DFT results

Calculations on monoclinic CuAu3Ag8 [C2/m, #12] with r²SCAN+D3(BJ)+SOC yield an average volume per atom of 16.4 Å^3/atom.